Simulation summary

At the DFT (r2SCAN) level, hcp rhenium shows a highest phonon frequency ω_max of 205 cm^-1, a mean vibrational frequency of 136 cm^-1, a Debye characteristic temperature from the first moment of the phonon spectrum of 262 K, a width of the largest phonon bandgap of 0 cm^-1, a zero-point energy of 25.4 meV atom⁻¹ and a c_V(298 K) of 0.129 J/(g K). As measured, it has a Debye temperature of 416 K (low-temperature value).